Al2AsN (space group P-4m2) by LAK (remark: doubtful: it includes the strain energy of another functional's geometry) => mixing enthalpy with respect to F-43m AlAs and F-43m AlN 452.4 meV per atom
Al4As3N (space group P-43m, No. 215) by LDA => mixing enthalpy with respect to F-43m AlAs and F-43m AlN 225.0 meV per atom